Calculated properties

Formula; Symmetry; System; Theory; γ_surf [J/m^2]
BaO5Os(01-12) surface; R32; -; r2SCAN+rVV10; 0.33
ZrTiO2; P-6; (10-11) surface; r²SCAN; 2.03